Si: the Si(001) surface with 1 Cl, 1 P, 1 Si and 2 H added, structure 1e81c6 was studied in PBEsol, where its ΔE vs. initial structure equals -3.57 eV. Within PBEsol, HfO2: polar orthorhombic HfO2 with 1 Al added, and 1 Hf and 2 O removed, in charge state +1, structure b28b29 is found to have a ΔE vs. initial structure of 0.02 eV.